| compound | case | theory | remark | ΔE‡ relative to the adsorbed reactants [eV] | ΔE‡ relative to separated reactants [eV] | back-reaction barrier from the surface-bound products [eV] |
|---|---|---|---|---|---|---|
| OH-functionalized amorphous SiO2 (4.1 groups/nm²) | reaction O-SiH2Me* + H2O → O-SiHMe(OH)* + H2 (co-reactant's ligand exchange; following O-H* + SiH3Me → O-SiH2Me* + H2; the grafted Si is bonded to one O of the surface), lateral cell size 1.45 nm² | r²SCAN+rVV10 | this method missed its lab check on barriers; one patch of a glass that a learned potential made | 1.20 | 0.51 | 1.84 |